{"formula": "hydroxylated monoclinic ZrO2(-111), with 4.5 bridging OH per nm²", "case": "reaction O-H* + HfI4 → O-HfI3* + HI, 1.33 nm² cell", "xc": "r2SCAN+rVV10", "remark": "this method missed its lab check on barriers; a lower path may exist; includes a rearrangement of the surface; other bonds change too", "energy barrier with respect to the adsorbed state [eV]": 1.22}
{"formula": "the sublimation 1/2 Zn2(C8H18NO)2(Et)2(s) → ZnC10H23NO(g) (C8H18NO has SMILES CC(CC(C)(C)[O-])N(C)C)", "case": "molecular crystal, space group P-1, 1 formula unit per primitive cell", "xc": "PBE0-D4//rev-vdW-DF2", "remark": "the same calculation in rev-vdW-DF2 missed its lab check on differences between like compounds", "vibrationless sublimation energy Δ_subE at 0 K [kJ mol⁻¹]": 145.8, "molar enthalpy of sublimation at T = 298 K [kJ mol⁻¹]": 142.0}
{"formula": "isolated neutral Ni–Te diatomic system", "case": "lowest electronic state found, spin-unrestricted", "xc": "scalar-relativistic CCSD(T)", "remark": "unlike r2SCAN's", "net unpaired electron count at an internuclear distance of 0.3 Å": 0.00, "net unpaired electron count at an internuclear distance of 1.2 Å": 0.00}
{"formula": "Ge(111) whose outermost Ge atoms each hold one H", "case": "reaction Ge-H* + HfCl4 → Ge-HfCl3* + HCl (ligand exchange on a hydrogen-ended surface), 1.25 nm² cell", "xc": "r2SCAN+rVV10", "ZPE correction to the activation barrier, relative to the adsorbed state [eV]": -0.06, "ZPE correction to the transition state energy, referenced to the separated reactants [eV]": -0.05, "ZPE correction to the adsorption energy of the unreacted adsorbed state [eV]": 0.00, "ΔZPE of reaction (separated reactants → separated products) [eV]": -0.03}
{"formula": "HI on Si-terminated TaSi2(10-12) with 6.5 I atoms per nm² preadsorbed", "case": "1.53 nm² cell", "xc": "rev-vdW-DF2", "remark": "the surface itself rearranges; an adsorbed state may be short-lived; the search may have missed a lower arrangement of the layer", "r(I–H) within the adsorbate [angstrom]": 1.64}
{"formula": "EI fragmentation TaF3(OH) + e⁻ → [OH]⁺ + TaF3 + 2e⁻ (gas phase)", "xc": "PBE0-D3(BJ)//ωB97X-D3(BJ)", "remark": "not checked against measurements", "thermodynamic threshold energy at 0 K [eV]": 17.70}
{"formula": "gaseous La(CF3)2", "case": "name: bis(trifluoromethyl)lanthanum", "xc": "ωB97M-V without VV10//ωB97X-D3(BJ)", "μ_tot [D]": 3.75}
{"formula": "C2H6* → 2 CH3* on Co/Si-terminated CoSi(100)", "xc": "r2SCAN+rVV10//rev-vdW-DF2", "remark": "the same calculation in rev-vdW-DF2 missed its lab check; the slab's lower magnetic state isn't used", "barrier height from the adsorbed reactant to the transition state [eV]": 2.35, "transition-state energy referenced to the vapour-phase reactant [eV]": 1.90}
{"formula": "one Ni atom on free-standing pristine monolayer h-BN, at 4% biaxial tension", "xc": "rev-vdW-DF2 on r2SCAN+rVV10 geometries", "remark": "not checked against measurements", "energy barrier for passing through the monolayer from the landing site [eV]": 3.87}
{"formula": "[Fe(C2H4NO2)(OH)(H2O)3]⁺(aq)", "case": "octahedral, sextet, ligand bound by 1 amine N and 1 carboxyl O; ligand, in any protonation state: glycinate", "xc": "B3LYP-D4/C-PCM with no outer waters", "distance from the most positive H to its bonded O atom [angstrom]": 0.972, "ZPE [kJ mol⁻¹]": 409.6, "coordination number of the Fe center": 6}
{"formula": "H2 adsorbed on SiCl-precovered Mo(321) with 5.4 SiCl per nm²", "case": "1.11 nm² cell", "xc": "r2SCAN+rVV10//rev-vdW-DF2", "remark": "the same calculation in rev-vdW-DF2 missed its lab check on clean surfaces; an adsorbed state may be short-lived; it may split as it lands; the layer is metastable", "ΔE_ads (negative for stable adsorption) [eV]": -0.49, "change in adsorption energy relative to the clean surface (positive = weaker binding) [eV]": 0.08}
{"formula": "gaseous ScCp", "case": "name: (cyclopentadienyl)scandium", "xc": "CCSD(T)//ωB97X-D3(BJ)", "remark": "not checked against measurements", "vertical ionization potential [eV]": 5.58, "adiabatic ionization energy [eV]": 5.51, "vertical electron affinity [eV]": 0.77, "electron affinity E(optimized neutral) − E(optimized anion) [eV]": 0.82, "negative-ion vertical detachment energy [eV]": 0.85}
{"formula": "bare Rh(111) surface", "case": "C atom (in CH3; bonded to 3 H, and to 3 Rh of the surface) of reacted ZnMe2 (split into CH3Zn (on Rh) and CH3 (on Rh)), coverage 1.01 per nm²", "xc": "PBEsol ΔSCF on r2SCAN+rVV10 geometries", "remark": "not checked against measurements; other products may be lower", "core-level C 1s binding-energy shift (relative to C bonded to 3 H and Zn in gaseous ZnMe2, after adding the adsorbate-free surface's work function) [eV]": -0.26}
{"formula": "Al(111)/w-Al0.67Sc0.33N(0001)/Al(111) capacitor in short circuit", "case": "8 cation planes thick, ordered alloy with zigzag chains of the rarer cation, fcc Al strained to fit the film, abrupt single-domain model, with 1/3 N removed for each outermost cation at its top interface, polarized toward the top interface", "xc": "HSE06 band edges on the r2SCAN+rVV10 line-up", "remark": "this method missed its lab check; an electrode reconstructed", "electron SBH at the interface on the tail side of the polarization vector [eV]": 1.20, "EC − EF at the interface that the polarisation points towards [eV]": 0.87, "EF − EV at the interface that the polarisation points away from [eV]": 2.93, "hole barrier Φh at the interface with positive bound polarization charge [eV]": 3.27}
{"formula": "dissociation step *CCCC → *CCC + *C on the Si-terminated (10-12) facet of NbSi2", "xc": "RPBE//rev-vdW-DF2", "remark": "the surface itself rearranges", "barrier height from the adsorbed reactant to the transition state [eV]": 1.55}
{"formula": "S adatom on Cl-terminated Si(100)(2×1), both atoms of each dimer bearing one Cl", "case": "coverage 0.85 per nm²", "xc": "rev-vdW-DF2//r2SCAN+rVV10", "remark": "not checked against measurements; a bond of the surface opens", "binding energy to the surface (negative if bound) [eV]": -4.11}
{"formula": "decomposition of adsorbed CCHCHC(C)CHC to adsorbed CCHCHCCHC and adsorbed atomic carbon on the Ru(0001) surface", "xc": "r2SCAN+rVV10//rev-vdW-DF2", "remark": "not checked against measurements", "ΔEr (each adsorbed species calculated separately) [eV]": -0.28}
{"formula": "AlCl3(ads) → AlCl2(ads) + Cl(ads) on Al-terminated RuAl(100)", "xc": "r2SCAN+rVV10//rev-vdW-DF2", "remark": "this method puts whole depositions too far uphill", "ΔEr (each adsorbed species calculated separately) [eV]": 0.65}
{"formula": "Sn on Ga's site with added H near the interface of amorphous HfO2 on amorphous InGa3Zn2O8", "case": "6.3 Å into the amorphous InGa3Zn2O8 from interface 1", "xc": "HISS", "remark": "one site in one model; shallow levels aren't counted", "stable defect charge from VBM to CBM of amorphous InGa3Zn2O8 [e]": 2}
{"formula": "gaseous TaMeCl3⁻", "case": "triplet, anion of: trichloro(methyl)tantalum", "xc": "B2GP-PLYP-D3(BJ)//ωB97X-D3(BJ)", "remark": "the singlet is spin-contaminated, so the true gap may differ much; a ground state's spin is unsure", "electronic energy of the singlet state with respect to the triplet state [eV]": 0.08}
{"formula": "amorphous 2:1:2 indium-gallium-zinc oxide", "case": "O atom (neighbours Zn at 1.96 Å (which has 4 O), In at 2.08 Å (5 O), In at 2.09 Å (6 O); 3.01 Å from the defect) at an O vacancy (charge 0; the missing O was bonded to 1 In and 2 Ga; nearest metals Ga at 1.6 Å, Ga at 1.6 Å, In at 2.7 Å, Ga at 3.2 Å and Zn at 3.3 Å), 1 eV broadening, energy scale calibrated to ZnO's measured peak", "xc": "r2SCAN with half a core hole", "remark": "not checked against measurements; a learned potential made the glass", "O K-edge absorption intensity at the top of peak 1 of 2 (as a cross section) [Mb]": 0.83, "σ_abs at O K-edge peak 2 of 2 [Mb]": 1.03}
{"formula": "polar orthorhombic (Pca21) HfO2 with uncompensated vacancies on 3.12% of the O sites", "case": "(001) film at +2% biaxial strain, Hf32O62 cell", "xc": "DFT (r2SCAN)", "remark": "not checked against measurements", "mean static dielectric constant at fixed strain": 24.2, "out-of-plane static dielectric constant at fixed strain": 24.2, "mean optical dielectric constant": 5.06, "long-axis (a) static dielectric constant, strain-clamped": 21.0, "κ along b (static, fixed strain)": 27.5, "ε33^S (static, polar axis c)": 24.2}
{"formula": "amorphous 4:2:3 indium-gallium-zinc oxide", "case": "Zn atom (bonded to 4 O at 1.94 to 2.06 Å), defect-free, quenched sample 6", "xc": "HSE06 on r2SCAN geometries", "remark": "such values missed their lab check; a learned potential made the glass", "C_Q (e²qQ/h) of ⁶⁷Zn [MHz]": -21.8}
{"formula": "isolated neutral Ca–Ga diatomic system", "case": "lowest electronic state found, spin-unrestricted", "xc": "scalar-relativistic Hartree-Fock", "remark": "unlike r2SCAN's", "net unpaired electron count at an internuclear distance of 0.3 Å": 3, "net unpaired electron count at an internuclear distance of 1.1 Å": 3, "net unpaired electron count at an internuclear distance of 1.2 Å": 3, "net unpaired electron count at an internuclear distance of 1.3 Å": 3, "net unpaired electron count at an internuclear distance of 1.4 Å": 3, "net unpaired electron count at an internuclear distance of 1.5 Å": 3}